Simulation summary

r²SCAN run on trigonal BaFeSbO6 (P312, #149), AFM, alternating (10-11) planes finished: V/N = 14.6 A^3/atom
PET-OMat-S (machine-learned potential) run on Mn2FeZnC (P4/mmm) (remark: without LO-TO splitting) finished: highest phonon wavenumber at q = 0 (without LO–TO splitting) = 708 cm⁻¹
HSE03 run on tetragonal FeP (iron(III) phosphide) (I4/mmm, #139) finished: net spin moment = 0.00 μ_B/atom
GGA-PBEsol run on HfTiPt2Cu2In2 (I-4) finished: V/N = 16.7 A^3/atom
optB88-vdW run on rhombohedral C4Cl3CoO4Ge (R3, #146), pressure: 0.5 GPa finished: electron band mass = 2.81 m₀
MACE-MPA-0 (machine-learned potential) run on orthorhombic Mg3SiO (Imma, #74) (remark: doubtful) finished: V/N = 15.4 A^3/atom
r²SCAN run on tetragonal Ni3Ga (I4/mmm, #139) finished: electronic density of states near the Fermi level (within about 0.2 eV) = 1.268 states/eV per atom, average v_F = 1.838 10⁵ m/s
OFR2 run on orthorhombic Pd3Ag2Sn (Cmmm, #65) finished: V/N = 16.2 A^3/atom